First-principles data

* C28H34Cl4Cu2N4O2 in P1, No. 1: r2SCAN+rVV10 2p orbital population per N atom (occupied states) 3.4, barycentre of the filled part of the N 2p band referenced to the valence band edge E_v -5.24 eV, 1s orbital population per H atom (occupied states) 0.6, barycentre of the filled part of the H 1s band referenced to the valence band edge E_v -5.74 eV, 3d orbital population per Cu atom (occupied states) 9.3, barycentre of the filled part of the Cu 3d band referenced to the valence band edge E_v -2.11 eV
* Ba3LaTc2O9 in P63/mmc: r²SCAN 4d orbital population per Tc atom (occupied states) 4.6, occupied Tc 4d band center relative to the Fermi level -4.22 eV, 2p orbital population per O atom (occupied states) 4.9, occupied O 2p band center relative to the Fermi level -3.47 eV
* AgZnGa5 in C2/c, No. 15: r²SCAN 4d orbital population per Ag atom (occupied states) 9.6, occupied Ag 4d band center relative to the Fermi level -5.85 eV, 3d orbital population per Zn atom (occupied states) 9.9, occupied Zn 3d band center relative to the Fermi level -7.75 eV, 4s orbital population per Ga atom (occupied states) 1.3, occupied Ga 4s band center relative to the Fermi level -5.69 eV
* Nb2WMo2 in Cmcm, No. 63: r²SCAN 4d orbital population per Nb atom (occupied states) 4.2, occupied Nb 4d band center relative to the Fermi level -2.22 eV, 5d orbital population per W atom (occupied states) 4.9, occupied W 5d band center relative to the Fermi level -2.28 eV, 4d orbital population per Mo atom (occupied states) 5.2, occupied Mo 4d band center relative to the Fermi level -2.24 eV
* Cu2Au5 in C2/c, No. 15: r²SCAN 3d orbital population per Cu atom (occupied states) 9.8, occupied Cu 3d band center relative to the Fermi level -2.36 eV, 5d orbital population per Au atom (occupied states) 9.8, occupied Au 5d band center relative to the Fermi level -4.49 eV
* La6Rh3C in P21/c: r²SCAN 5d orbital population per La atom (occupied states) 2.0, occupied La 5d band center relative to the Fermi level -1.96 eV, 4f orbital population per La atom (occupied states) 0.2, occupied La 4f band center relative to the Fermi level -1.80 eV, 4d orbital population per Rh atom (occupied states) 8.4, occupied Rh 4d band center relative to the Fermi level -2.45 eV
* YSc2Pt2In3 in Amm2, No. 38: r²SCAN 5s orbital population per In atom (occupied states) 1.2, occupied In 5s band center relative to the Fermi level -5.81 eV, 5p orbital population per In atom (occupied states) 2.3, occupied In 5p band center relative to the Fermi level -2.71 eV
* C12H5CrF10O2P in P-1, No. 2: r2SCAN+rVV10 3p orbital population per P atom (occupied states) 2.7, barycentre of the filled part of the P 3p band referenced to the valence band edge E_v -4.89 eV, 2p orbital population per O atom (occupied states) 4.5, barycentre of the filled part of the O 2p band referenced to the valence band edge E_v -5.97 eV, 2p orbital population per F atom (occupied states) 5.0, barycentre of the filled part of the F 2p band referenced to the valence band edge E_v -7.08 eV